BLYP run on silver copper bromide (Ag3CuBr8) [R-3m] finished: density of states within about 0.4 eV of the Fermi level = 1.009 states/eV per atom
AM05 run on AuPd2NiSn2 [P3m1] finished: density of states within about 0.2 eV of the Fermi level = 0.383 states/eV per atom
DFT (PBEsol) run on Mo2Ni intermetallic [I4/mcm] finished: formation energy = 0.06 eV/atom
r2SCAN meta-GGA run on Ag2HgSiSeTe3 [P1] (remark: doubtful: it includes the strain energy of another functional's geometry) finished: formation energy = -0.11 eV/atom
optPBE-vdW run on ZrOsCoGa [F-43m] finished: density of states within about 0.2 eV of the Fermi level = 0.284 states/eV per atom, mean Fermi velocity = 2.388 10⁵ m/s, shear modulus (Hill average) = 76.41 GPa, Young's modulus (Hill average) = 201.8 GPa, elastic constant C11 = 276.8 GPa, elastic constant C12 = 142.6 GPa
HSE06+D3(BJ) run on Zr3S4Te2 [C2/m] finished: volume = 24.3 Å³/atom
r²SCAN+D3(BJ) run on AlSeF [C2/m] (remark: doubtful: two programs disagree under rev-vdW-DF2) finished: lattice constant a = 12.66 Å
r²SCAN+D3(BJ) run on C12H4I4O2S4 [P-1], P = 4.5 GPa (remark: without LO-TO splitting) finished: highest zone-center phonon frequency = 3260 cm-1
SevenNet-0 (machine-learned potential) run on sodium titanium hafnium telluride (NaTiHfTe4) [Cm] finished: lowest optical phonon at the zone centre (negative if imaginary) = 26.89 cm⁻¹
HSE06 hybrid DFT run on platinum nickel germanide (PtNi2Ge4) [R-3m], biaxially strained by -1.2% in the (0001) plane finished: volume = 14.9 Å³/atom
r2SCAN meta-GGA run on BaSrTi2Sn4O12 [I4mm], -1% biaxial strain in the (001) plane finished: computed band gap = 1.43 eV
r2SCAN meta-GGA run on zirconium nickel phosphide (ZrNi2P2) [I4/mmm] finished: volume = 12.9 Å³/atom
PET-OMat-S (machine-learned potential) run on LiNa2AsSe4 [I-4] (remark: without LO-TO splitting) finished: highest zone-center phonon frequency = 363 cm-1
LDA+U run on NiLiO6I [P312] finished: volume = 10.5 Å³/atom
LDA+SOC run on zirconium iron silicide (Zr2FeSi3) [P63/mmc] finished: density of states within about 0.4 eV of the Fermi level = 0.666 states/eV per atom
r2SCAN meta-GGA run on ZnTiGa2 intermetallic [P4/mmm] finished: elastic constant C13 = 65.47 GPa, elastic constant C33 = 226.7 GPa, elastic constant C44 = 69.44 GPa, Poisson's ratio (Hill average) = 0.234, longitudinal speed of sound in a polycrystal = 5.545 km/s, transverse speed of sound in a polycrystal = 3.265 km/s
r2SCAN meta-GGA run on Cr2W4NbZrN4 [I4mm], -1.2% axial strain in the [001] direction finished: mean transverse strain = 0.258 %
v2-sregTM run on TiPtIn intermetallic [P-62m] finished: net magnetic moment = 0.13 μB/atom
DFT (PBEsol) run on IrCo5Ag2 intermetallic [Amm2], -0.5% axial strain in the [001] direction finished: volume = 12.6 Å³/atom
r²SCAN+rVV10 run on V3Al intermetallic [P4/mmm] finished: volume = 13.7 Å³/atom
DFT (PBEsol) run on Pt7Pd2 [P-62m] finished: elastic constant C33 = 473.0 GPa, elastic constant C44 = 20.14 GPa, Poisson's ratio (Hill average) = 0.433, longitudinal speed of sound in a polycrystal = 4.019 km/s, transverse speed of sound in a polycrystal = 1.383 km/s, elastic Debye temperature = 189.6 K
HSE12s run on dicobalt boride (Co2B) [I4/mcm], uniaxially strained by +1% along [110], zero transverse strain (remark: doubtful: it relaxed to a cell whose proportions differ from the given one's by over 8%) finished: net magnetic moment = 1.36 μB/atom; vs measured: unstrained Co2B (Al2Cu type, I4/mcm): saturation moment per atom = 0.507 μB (bulk magnetic measurements)
Stillinger-Weber (force field) run on Zn3STe2 [C222], C222 configuration (remark: doubtful: it relaxed to a cell whose proportions differ from the given one's by over 8%) finished: volume = 23.9 Å³/atom
DFT (PBEsol) run on iron iridium germanide (FeIr2Ge) [Fm-3m] finished: density = 15.71 g/cm³, mean distance to the nearest neighbour = 2.601 Å, lattice constant a = 6.007 Å, mean distance from the Ir site to its 8 nearest neighbours = 2.601 Å
mBEEF run on Ni4Cu3Ag2 intermetallic [Imm2] finished: net magnetic moment = 0.27 μB/atom
LDA+U run on vanadium molybdenum niobium oxide (VMo2NbO8) [P2/m] finished: density of states within about 0.4 eV of the Fermi level = 0.547 states/eV per atom
HSE06 hybrid DFT run on La2GaAl2Sn [P-6m2] finished: density of states within about 0.2 eV of the Fermi level = 0.338 states/eV per atom
r2SCAN meta-GGA run on barium iron nitride (BaFeN3) [Pmc21] finished: volume = 17.2 Å³/atom
DFT-LDA run on Fe2Co2Al [R-3m] finished: bulk modulus = 218 GPa
HSE06 hybrid DFT run on TiAl3-type InPd3 [I4/mmm] finished: bulk modulus = 153 GPa
MACE-MPA-0 (machine-learned potential) run on Ru2CuAl intermetallic [P2/m] finished: lowest optical phonon at the zone centre (negative if imaginary) = 63.31 cm⁻¹
TM run on Cu2Ge [P4/nmm] finished: density of states within about 0.2 eV of the Fermi level = 0.346 states/eV per atom